1. GaAs(100)-(2×2), ending in As-S pairs, recoil ejection of As from the surface, kick along the outward normal to the As atom, which has 2 As-Ga and 1 As-S bonds to the surface and is outermost, 1.28 nm² cell at 0 K, one trajectory after a recoil of 6.679 eV: r²SCAN molecular dynamics surface-normal KE of As (t = 14.13 fs) 5.71 eV, surface-normal KE of As (t = 26.57 fs) 4.14 eV, surface-normal KE of As (t = 45.19 fs) 2.17 eV, surface-normal KE of As (t = 69.89 fs) 0.85 eV, surface-normal KE of As (t = 120.85 fs) 0.16 eV, surface-normal KE of As (t = 205.79 fs) 0.15 eV